DFT results

Within r2SCAN with HSE06 band edges, the tantalum vacancy (V_Ta) in Ta2Ca4O9 (space group P2_1/c, monoclinic) (at (0.17, 0.51, 0.34), Wyckoff 4e, for the growth condition that minimizes the defect's E_f) is found to have an E_form at the VBM (q = -4) of 15.95 eV and an E_form at the VBM (q = -5) of 18.71 eV.
Within r2SCAN+rVV10 with HSE06 band edges, substitutional aluminum on the silicon site (Al_Si) in CdCu2SiTe2Se2 (space group Fmm2, orthorhombic) (growth conditions most conducive to defect formation) is found to have an E_form at the VBM (q = 0) of 0.80 eV and an E_form at the VBM (q = -1) of 0.84 eV.